DFT results

zinc-blende ZnSe (F-43m), -1% biaxial strain in the (111) plane by RPBE => E(ε) − E(0) 1.554 meV/atom, direction-averaged in-plane stress σ_ip (positive for tension) -0.948 GPa